First-principles data

ordered Sn0.5Ge0.5Te (space group Cm, #8), wavelength: 2000 by HSE06 with independent particles -> absorption coefficient α at λ = 2000 nm from the HSE06 band structure 0 per μm, ε∞ (HSE06-IPA) 30.94